Calculated properties

[DD-r2SCAN] cubic diamond (C), Pd on a lattice site, spin state with total moment 3 μB for defect charge -1 and 2 μB for defect charge -2 (remark: such barriers missed their lab check, and real ones can be far lower): Marcus capture barrier (electron capture at charge -1) = 0.01 eV
[DD-r2SCAN] Si-I, defect pair of Zn on a lattice site and a C interstitial defect, spin state with total moment 1 μB for defect charge +1 and 0 μB for defect charge 0 (remark: it has rearranged away from the named sites; the same atoms are lower as another defect; such barriers missed their lab check, and real ones can be far lower): Marcus capture barrier (electron capture at charge +1) = 0.30 eV, classical capture barrier from the configuration-coordinate curves (hole capture at charge 0) = 0.02 eV, Marcus capture barrier (hole capture at charge 0) = 0.00 eV
[r2SCAN] BN (space group F-43m), Ni on B's site, net spin 3 μB at charge 0 and 2 μB at charge -1 (remark: such barriers missed their lab check, and real ones can be far lower): Marcus capture barrier (hole capture at charge -1) = 2.29 eV
[HISS] 3C-SiC (space group F4̄3m, #216), substitutional B impurity at the Si site, spin state with total moment 1 μB for defect charge 0 and 0 μB for defect charge -1 (remark: the carrier changes its orbital on the way; from an extrapolated curve; such barriers missed their lab check, and real ones can be far lower): Marcus capture barrier (electron capture at charge 0) = 0.12 eV, classical capture barrier from the configuration-coordinate curves (hole capture at charge -1) = 0.03 eV, Marcus capture barrier (hole capture at charge -1) = 0.04 eV
[HSE06] β-Ga₂O₃ (space group C2/m, #12), substitutional Se impurity at the O site, O sublattice position coordinated by 4 Ga atoms, mean separation 2.01 Å, total spin magnetization 0 μB (charge state +4), 1 μB (charge state +3), metastable state of the +3 defect (remark: it has rearranged away from the named sites; one charge is never the lowest (negative U); an unsure charge correction; the host also self-traps holes; from an extrapolated curve; such barriers missed their lab check, and real ones can be far lower): Marcus capture barrier (hole capture at charge +3) = 0.01 eV
[HSE06] low quartz (SiO₂), defect pair of a substitutional C impurity at the O site and a substitutional P impurity at the Si site, total magnetization (μB): 1 for q = +2, 2 for q = +1, metastable minimum for q = +1 (remark: one charge is never the lowest (negative U); it has rearranged away from the named sites; a lower electronic state was found; the pair isn't bound at some charges; the carrier changes its orbital on the way; one vibration describes it poorly; such barriers missed their lab check, and real ones can be far lower): Marcus capture barrier (electron capture at charge +2) = 0.37 eV, classical capture barrier from the configuration-coordinate curves (hole capture at charge +1) = 0.85 eV, Marcus capture barrier (hole capture at charge +1) = 0.10 eV
[HISS] HfZrO₄ (space group Pc, #7), defect pair of an O vacancy and a H interstitial defect, O position, neighbour shell 2 Hf + 1 Zr averaging 2.11 Å, spin moment 0 μB at q = +3, 1 μB at q = +2 (remark: one charge is never the lowest (negative U); the pair isn't bound at some charges; such barriers missed their lab check, and real ones can be far lower): Marcus capture barrier (electron capture at charge +3) = 0.14 eV
[r2SCAN] rutile (TiO₂), substitutional Tc impurity at the Ti site, spin state with total moment 3 μB for defect charge 0 and 2 μB for defect charge -1 (remark: one charge would lose its carrier to a band; depends on the cell's size; the host also self-traps holes; from an extrapolated curve; such barriers missed their lab check, and real ones can be far lower): Marcus capture barrier (hole capture at charge -1) = 0.88 eV
[r2SCAN] B1 MgO, substitutional C impurity at the O site, spin state with total moment 2 μB for defect charge 0 and 1 μB for defect charge -1 (remark: such barriers missed their lab check, and real ones can be far lower): Marcus capture barrier (electron capture at charge 0) = 0.49 eV, Marcus capture barrier (hole capture at charge -1) = 0.75 eV
[HISS] monoclinic HfO2 (space group P21/c), Al on Hf's site next to Al on Hf's site, net spin 1 μB at charge -1 and 0 μB at charge -2, in a metastable form at charge -2 (remark: one charge is never the lowest (negative U); one vibration describes it poorly; the carrier changes its orbital on the way; such barriers missed their lab check, and real ones can be far lower): Marcus capture barrier (electron capture at charge -1) = 1.18 eV
[DD-r2SCAN] monoclinic ZrO₂ (space group P2₁/c, #14), substitutional Au impurity at the Zr site, spin state with total moment 1 μB for defect charge -4 and 0 μB for defect charge -5 (remark: it has rearranged away from the named sites; one charge is never the lowest (negative U); an unsure charge correction; such barriers missed their lab check, and real ones can be far lower): Marcus capture barrier (electron capture at charge -4) = 0.01 eV